DFT results

* ZnO, -3% biaxial strain in the (10-10) plane: HSE lowest optical phonon at the zone centre (negative if imaginary) 94.22 cm⁻¹
* Cd₅ZnSSe₅ (No. 146), -1% biaxial strain in the (0001) plane: r²SCAN lowest optical phonon at the zone centre (negative if imaginary) 35.92 cm⁻¹
* Ti₂IrAg (No. 123), on the lattice of Sc2IrAg: r²SCAN lowest optical phonon at the zone centre (negative if imaginary) -61.72 cm⁻¹
* Sc₂RuSn (No. 123): GGA-PBEsol lowest optical phonon at the zone centre (negative if imaginary) 88.28 cm⁻¹, resistivity from phonons at 300 K (in the basal plane) 21.00 μΩ cm, resistivity from phonons at 300 K (along c) 24.68 μΩ cm, electron-phonon coupling constant λ 0.282, electrons' mean free path at 300 K 10.87 nm
* Cd₂InBiO₆ (No. 146): r²SCAN lowest optical phonon at the zone centre (negative if imaginary) 96.19 cm⁻¹
* YLuHgO₂ (No. 107): GGA-PBEsol lowest optical phonon at the zone centre (negative if imaginary) 64.42 cm⁻¹
* YCo4Ga (F-43m), -3% uniaxial strain along [001]: GGA-PBEsol lowest optical phonon at the zone centre (negative if imaginary) 105.9 cm⁻¹
* BeHg4Se5 (I-4), +2% biaxial strain in the (001) plane, other dimensions held: GGA-PBEsol lowest optical phonon at the zone centre (negative if imaginary) 26.45 cm⁻¹
* Ga₂Al₂As₃Sb (No. 35): GFN1-xTB (tight binding) lowest optical phonon at the zone centre (negative if imaginary) 36.31 cm⁻¹
* TiAuZn₂ (No. 123): HSE lowest optical phonon at the zone centre (negative if imaginary) 94.26 cm⁻¹
* Sc₃As₂S (No. 71), at 10 GPa: PET-MAD-S 1.6 (machine-learned potential) lowest optical phonon at the zone centre (negative if imaginary) 100.5 cm⁻¹
* CdPbC₄N₄S₄ (No. 5): r²SCAN (remark: doubtful: it relaxed to a cell whose proportions differ from the given one's by over 8%) lowest optical phonon at the zone centre (negative if imaginary) 40.12 cm⁻¹